{"formula": "amorphous InGaZnO4 of low density (5.53 g/cm³)", "case": "Ga atom (bonded to 4 O; 3.51 Å from the defect) at interstitial H (charge -1; as a hydroxyl; nearest metals Zn at 2.4 Å, Ga at 2.5 Å, In at 2.5 Å, In at 2.8 Å and Ga at 3.2 Å)", "xc": "r2SCAN meta-GGA", "remark": "not checked against measurements; a learned potential made the glass; metals trap two of the electrons, and in HSE06 such forms are almost never as stable as charge +1; includes a lasting rearrangement of the glass; without the cell's charged background, about 0.2 eV higher per unit of positive charge; with the core hole its sign may differ", "Ga 1s binding energy shift in the initial-state approximation, relative to the Ga mean in the pristine film [eV]": -0.40, "initial-state gallium 1s core-electron binding energy minus that of the same atom without the defect [eV]": -0.15}